DFT results

HSE06 on r2SCAN geometries run on amorphous In-Ga-Zn oxide (In:Ga:Zn = 1:1:2), H atom (of a hydroxyl; nearest O at 0.971 and 2.25 Å; its O has Ga at 1.97 Å (which has 5 O), Zn at 2.10 Å (4 O), Zn at 2.21 Å (4 O)) at interstitial H (charge +1; as a hydroxyl; nearest metals Ga at 2.3 Å, Zn at 2.4 Å, Zn at 2.5 Å, Zn at 2.6 Å and In at 3.1 Å) (remark: such values missed their lab check, which had only other elements; a learned potential made the glass) finished: quadrupole coupling C_Q of ²H = 0.293 MHz, field-gradient asymmetry η = 0.04
HSE06 on r2SCAN geometries run on InGaZnO4 (amorphous, low density, 5.24 g/cm³), H atom (neighbours In at 1.77 Å (which has 4 O); nearest O at 2.69 and 2.79 Å) at interstitial H (charge -1; as H on metal; nearest metals In at 1.8 Å, In at 2.9 Å, Zn at 3.3 Å, In at 3.4 Å and Zn at 3.5 Å) (remark: such values missed their lab check, which had only other elements; a learned potential made the glass; usually not the lowest form at this charge) finished: quadrupole coupling C_Q of ²H = 0.050 MHz, field-gradient asymmetry η = 0.13